Compound	Case	Theory	Remark	Decadic logarithm of the 200 °C rate coefficient in s⁻¹	Decadic logarithm of the 300 °C rate coefficient in s⁻¹	Decadic logarithm of the 400 °C rate coefficient in s⁻¹
inward diffusion of nitrogen at the Si-terminated (10-11) face of hexagonal MoSi2	initial state: most stable subsurface site down to 2.15 Å, final state: most stable site 2.15–4.3 Å deep, moving atom: the most weakly adsorbed of 7 N per cell (9.8 nm⁻²), others remain adsorbed	r2SCAN+rVV10 + harmonic transition-state theory on rescaled rev-vdW-DF2 geometries and vibrations	not checked against measurements; the layer reconstructs the surface, and other reconstructions may be lower; a whole plane shifted sideways, so it may depend on the slab's size	-16.9	-11.6	-8.0
F diffusion in θ-CuAl2 toward the Al-terminated (001) surface	least strongly bound atom of the F adlayer (9.6 nm⁻², 7 per cell), from its lowest-energy site within 2.15 Å below the surface to its lowest-energy adsorption site, other adatoms remaining on the surface	RPBE + harmonic transition-state theory on rescaled rev-vdW-DF2 geometries and vibrations	not checked against measurements; the layer reconstructs the surface, and other reconstructions may be lower; a whole plane shifted sideways, so it may depend on the slab's size; metastable, as a structure with a displaced host atom lies lower; the saddle leads to a state with a displaced host atom	8.9	9.6	10.0